Computed values

Al(CH3)Br* → Al(CH3)* + Br* on W(110) | r²SCAN+rVV10//rev-vdW-DF2 (remark: the same calculation in rev-vdW-DF2 missed its lab check; a bond is so stretched that an adsorbate may be little more than its pieces) | Ea from the adsorbed reactant 0.05 eV
SiFCH3* → CH3* + SiF* on Si-terminated RhSi(011) (MnP type, lattice parameters b < a < c) | rev-vdW-DF2 (remark: this method missed its lab check) | Ea from the adsorbed reactant 0.90 eV
cyclo[C(CH2CH3)(SiH3)CHCHCHCH]* → cyclo[C(CH2CH3)(SiH2)CHCHCHCH]* + H* on the Si-terminated (111) surface of CoSi2 | optB88-vdW//rev-vdW-DF2 (remark: the same calculation in rev-vdW-DF2 missed its lab check) | Ea from the adsorbed reactant 0.66 eV | transition-state energy referenced to the vapor-phase reactant -0.05 eV
the reaction Co(tmeda)Cl* → Co(tmeda)* + Cl* on Co/Si-terminated CoSi(100), tmeda: tetramethylethylenediamine | optB88-vdW//rev-vdW-DF2 (remark: the same calculation in rev-vdW-DF2 missed its lab check; the top lies below the separated reactants or products) | Ea from the adsorbed reactant 0.37 eV
elementary step SiH2N(C(CH3)(NCH3))(CH3)* → SiH2* + Me-amd* on NiSi(111) with mixed Ni/Si termination, Me-amd: N,N'-dimethylacetamidinate | optB88-vdW//rev-vdW-DF2 (remark: the same calculation in rev-vdW-DF2 missed its lab check) | Ea from the adsorbed reactant 0.93 eV
the reaction cyclo[CH(O)CHCHCHCHCH]* → cyclo[CCH(O)CHCHCHCH]* + H* on Ru(10-11) | optB88-vdW//rev-vdW-DF2 (remark: the same calculation in rev-vdW-DF2 missed its lab check) | Ea from the adsorbed reactant 0.73 eV
AlClI* → AlI* + Cl* on Al/Ir-terminated IrAl(110) | optB88-vdW//rev-vdW-DF2 (remark: the same calculation in rev-vdW-DF2 missed its lab check) | Ea from the adsorbed reactant 0.78 eV
dissociation of adsorbed CH3CH2C into CH3CHC* and H* on Si-terminated TaSi2(10-12) | rev-vdW-DF2 (remark: this method missed its lab check) | Ea from the adsorbed reactant 0.75 eV
dissociation of adsorbed CH3N into CH2N* and H* on Al-terminated Al3Ti(110) | RPBE//rev-vdW-DF2 | Ea from the adsorbed reactant 1.25 eV
reaction CH3CH2CHC* → CH3CHCHC* + H* on Si-terminated ZrSi2(021) (axes c < a < b) | r²SCAN+rVV10//rev-vdW-DF2 (remark: the same calculation in rev-vdW-DF2 missed its lab check) | Ea from the adsorbed reactant 0.96 eV
the reaction CH2NH2* → CH2NH* + H* on Al-terminated θ-CuAl2(001) | RPBE//rev-vdW-DF2 | Ea from the adsorbed reactant 1.05 eV
CH3CH2C(O)CHCHCCHCH* → CH3CH2C(O)CCHCCHCH* + H* on Mo(110) | RPBE//rev-vdW-DF2 | Ea from the adsorbed reactant 0.36 eV